Ta4Nb2Mo3W3 (R-3m), 2 + 2 superlattice | MVS | near-Fermi-level density of states (DOS, window half-width ≈ 0.4 eV) 0.573 states/eV per atom
TaS2, two-dimensional crystal, 180°-twisted bilayer, S-on-Ta stacking | r²SCAN | workfunction 6.1 eV
SnHgSe2, two-dimensional crystal | HSE06+D3(BJ) (remark: doubtful) | conduction band minimum below the vacuum level 4.3 eV
WFeCo4 (F-43m, No. 216) | r²SCAN | theoretical band gap 0.0 eV
Ga2B2P3Sb (P3m1, No. 156) | GGA-PBEsol | volume per atom 17 Å³/atom
Ca2LiCdGa6 (P-4m2, No. 115), superlattice, 1/1 stacking | AM05 | near-Fermi-level density of states (DOS, window half-width ≈ 0.4 eV) 0.315 states/eV per atom
LiNbO3-type ZnSnO3 (R3c, No. 161) | MS-B86bl | mh* (harmonic average over directions) 2.092 m_e
ZrTaSeTe3 (P3m1) | LDA | near-Fermi-level density of states (DOS, window half-width ≈ 0.4 eV) 0.464 states/eV per atom